Computed values

formula  symmetry  functional  bulk modulus B<sub>0</sub> [GPa]  measured
NiMgY  #12  r²SCAN  64  -
C<sub>14</sub>H<sub>22</sub>Cl<sub>4</sub>N<sub>4</sub>  #2  r²SCAN+rVV10  16  -
Sc<sub>2</sub>MnMg<sub>2</sub>S<sub>6</sub>  #12  r²SCAN  67  -
TiZr<sub>5</sub>  #38  r²SCAN  97  -
Cu<sub>2</sub>Mn<sub>3</sub>TiP<sub>6</sub>O<sub>24</sub>  #1  r²SCAN+U  99  -
SrLu2S4  Pnma  r²SCAN  70  -
NbCuO<sub>3</sub>  #14  r²SCAN  185  -
ZnTe  #181  r²SCAN+rVV10  57  ZnTe (F-43m): bulk modulus = 50.9 GPa
GaSrN  #129  r²SCAN  64  -
Co<sub>2</sub>Fe<sub>3</sub>Y  #191  r²SCAN  137  -
InIr<sub>2</sub>NiB  #123  r²SCAN  230  -
C<sub>16</sub>H<sub>7</sub>CuN<sub>9</sub>  #2  r²SCAN+rVV10  15  -
RuMo<sub>3</sub>Nb<sub>4</sub>  #47  r²SCAN  231  -
trigonal Cu2YCaGe2  P-3m1, No. 164  r²SCAN  75  -
CaMg2MnSe4  I4/mmm  r²SCAN  63  -
ordered Sc<sub>5</sub>Ge<sub>1.5</sub>Si<sub>1.5</sub>  #189  r²SCAN  92  -
Zn<sub>4</sub>AuLa<sub>5</sub>  #123  r²SCAN  53  -
PtYCa  #62  r²SCAN  60  -
Ca2Ag5Zn5  Pmmm  r²SCAN  76  -
Al<sub>3</sub>La<sub>5</sub>  #140  r²SCAN  39  -
C<sub>9</sub>H<sub>18</sub>N<sub>2</sub>O<sub>4</sub>  #4  r²SCAN+rVV10  11  -
Ga<sub>8</sub>ZnMg<sub>2</sub>  #123  r²SCAN  60  -
CaMgZn  P-62m  r²SCAN  38  -
C14H18Br2I2N2  P-1  r²SCAN+rVV10  10  -